Calculated properties

Q: What does DFT (PBE) give for InGa3Tl2P6 [P-4m2]?
A: The electron effective mass is 0.04 electron masses.

Task: estimate the EAM (force field) result for WMoCo6 [P-6m2] (+1% uniaxial strain along [11-20]).
Answer: volume 12.2 Å³ per atom

Q: What does DFT (PBE) give for La2Pb [No. 194]?
A: The lattice constant a is 5.763 Å, the lattice constant c is 6.953 Å, the density is 8.053 g/cm³ and the mean distance to the nearest neighbour is 3.377 Å.

Task: estimate the r2SCAN+rVV10 result for NbMo3S8 [No. 44].
Answer: volume 18.4 Å³ per atom

Q: What does DFT (PBEsol) give for ScBi2FeO6 [No. 146] ((0001) plane strained biaxially by -1.2%)?
A: The strain normal to the (0001) plane is 1.125 %.

Q: What does PBE+D3(BJ) give for 3R-NbS2?
A: The density of states within about 0.2 eV of the Fermi level is 0.859 states/eV per atom, the mean Fermi velocity is 2.483 10⁵ m/s, the Drude plasma energy (mean over directions) is 3.140 eV, the Drude plasma energy (in the basal plane) is 3.628 eV, the resistivity times mean free path, ρλ (mean over directions) is 14.76 10⁻¹⁶ Ω m² and the resistivity times mean free path, ρλ (in the basal plane) is 10.52 10⁻¹⁶ Ω m².

Task: estimate the DFT (PBE) result for TaW6 [I4/mmm].
Answer: lowest optical phonon at the zone centre (negative if imaginary) 78.66 cm⁻¹

Task: estimate the DFT-LDA result for cubic ZrO2 [No. 225] (at a pressure of 4 GPa) (remark: without LO-TO splitting).
Answer: highest zone-center phonon 601 cm⁻¹
Measurements on ZrO2 (monoclinic, P21/c) at ambient pressure find a highest zone-centre phonon of 757 cm⁻¹ (highest Raman-active mode, Raman spectroscopy).